Formula  Symmetry  System  Theory  Result
Sn3S  Pmm2  +3% biaxial strain in the (001) plane  LDA  calculated E_g 0.00 eV
Ag₅NO₄Se  P4/nmm, no. 129  -  MACE-MPA-0 (machine-learned potential)  bulk modulus K 52 GPa